K2CdTiO4 in I-4 by r²SCAN → volume 17.3 Å^3/atom
MgZnHg4S2Se4 in Cm by PET-OMat-S (machine-learned potential) → volume 27.4 Å^3/atom